Within HSE06-D3(BJ)//r2SCAN+rVV10, the reaction Al-N-H* + AlMe3 → Al-N-AlMe2* + CH4 (next cycle's ligand exchange; following N-H* + AlMe3 → N-AlMe2* + CH4 and then N-AlMe2* + NH3 → N-AlMe(NH2)* + CH4 and then N-AlMe(NH2)* + NH3 → N-Al(NH2)2* + CH4; the grafted Al is bonded to one N and two NH2 of the surface) on β-Si3N4(0001) with respective NH2 and NH surface densities of 6.0 and 6.0 nm⁻² (1.50 nm² cell) (remark: r2SCAN+rVV10 missed its lab check on barriers; other bonds change too) is found to have an Ea (from the adsorbed state) of 1.12 eV, an energy of the transition state with respect to the infinitely separated reactants of -0.71 eV and an Ea,rev (from adsorbed products) of 1.87 eV.